Computed values

Task: estimate the r2SCAN on r2SCAN+rVV10 geometries result for an N atom (bonded to 3 C, and to Ti of the surface) of intact adsorbed NMe3 on clean TiN(100) (0.86 nm⁻² coverage).
Answer: Bader charge of N (ground state) -1.12 e

Task: estimate the r2SCAN on r2SCAN+rVV10 geometries result for an N atom (in Br2H2HfN; bonded to 2 H and Hf; accepting an H bond from O) of the adsorbed product of the step O-HfBr3* + NH3 → O-HfBr2(NH2)* + HBr (earlier: HfBr4 binds at O-H and loses Br as HBr) on hydroxylated α-cristobalite SiO2(101) (single silanols, 4.9 OH/nm²) (0.61 nm⁻² coverage) (remark: the product may have lower forms).
Answer: Bader charge of N (ground state) -1.41 e, Bader charge of N (with the core hole, counting its charge) -1.30 e and adsorbate's gain of Bader electrons with the core hole (which overstates the charge transfer) 0.16

Task: estimate the r2SCAN result for interstitial H in h-BN in P63/mmc (at the measured lattice, charge +1, atom: N with 1 H at 1.04 Å and 3 B at 1.53 Å, 1.0 Å from the defect).
Answer: Bader charge of N (ground state) -2.00 e and change in the Bader charge of N (from the perfect crystal) 0.22 e

Task: estimate the r2SCAN on r2SCAN+rVV10 geometries result for an N atom (bonded to H and 2 Si, and to Mo of the surface) of intact adsorbed SiMe3(NHSiMe3) on clean Mo(110) surface (0.89 nm⁻² coverage).
Answer: Bader charge of N (ground state) -1.93 e, Bader charge of N (with the core hole, counting its charge) -1.60 e and adsorbate's gain of Bader electrons with the core hole (which overstates the charge transfer) 0.48

Q: What does r2SCAN give for Ge on Si's site next to interstitial O in beta-Si3N4 in P63/m (charge 0)?
A: The Bader charge of N (one atom 2.8 Å from the defect's centre) is -2.32 e, the Bader charge of N (one atom 2.9 Å from the defect's centre, the lower in value of 2 sorts there) is -2.32 e, the Bader charge of N (one atom 2.9 Å from the defect's centre, the higher in value of 2 sorts there) is -2.09 e, the Bader charge of N (mean over 2 atoms 3.5 Å from the defect's centre) is -2.33 e, the Bader charge of Si (one atom 3.8 Å from the defect's centre) is 3.11 e and the Bader charge of N (one atom 3.9 Å from the defect's centre) is -2.31 e.

Q: What does r2SCAN on r2SCAN+rVV10 geometries give for an N atom (in N2; bonded to N, and to Ru of the surface) of reacted N2O (split into N2 (on Ru) and O (on Ru)) on O(2×2)/Ru(0001) surface with hcp-site O at 1/4 ML coverage (0.99 nm⁻² coverage) (remark: other products may be lower)?
A: The Bader charge of N (ground state) is -0.49 e, the Bader charge of N (with the core hole, counting its charge) is -0.78 e and the adsorbate's gain of Bader electrons with the core hole (which overstates the charge transfer) is 0.92.

Task: estimate the r2SCAN result for the complex formed by a Ga-site vacancy and interstitial H in wurtzite GaN (charge -2, atom: N with 3 Ga at 1.86 Å, 2.1 Å from the defect).
Answer: Bader charge of N (ground state) -1.59 e and change in the Bader charge of N (from the perfect crystal) 0.02 e

Task: estimate the r2SCAN on r2SCAN+rVV10 geometries result for a surface N atom (bonded to 3 Al, and to Ga of the adsorbate; 0.1 Å above the adsorbate-free surface's top heavy atom) beside intact adsorbed GaMe3 on clean AlN(10-10) (1.08 nm⁻² coverage) (remark: partly dissociated, with a bond stretched by over 18%; at best metastable, as a reacted form is lower).
Answer: Bader charge of N (ground state) -2.21 e and Bader charge of N (with the core hole, counting its charge) -1.68 e

Task: estimate the r2SCAN on r2SCAN+rVV10 geometries result for an N atom (bonded to 2 N) of intact adsorbed benzotriazole on Si(100)-p(2×2) (clean, buckled dimers) (0.85 nm⁻² coverage).
Answer: Bader charge of N (ground state) -0.02 e

Q: What does r2SCAN on r2SCAN+rVV10 geometries give for an N atom (bonded to 2 C and Sn, and to Ga of the surface; one of 2 alike) of intact adsorbed Sn(NMe2)4 on amorphous InGaZnO4 with 6.9 OH per nm² (coverage 0.86 per nm²) (remark: one small patch, and a learned potential made the glass; the surface is metastable, as it has a lower form; at best metastable, as a reacted form is lower)?
A: The Bader charge of N (ground state) is -1.20 e, the Bader charge of N (with the core hole, counting its charge) is -1.18 e, the adsorbate's gain of Bader electrons with the core hole (which overstates the charge transfer) is 0.21 and the range of the initial-state N 1s shifts over the like atoms (highest less lowest) is 0.18 eV.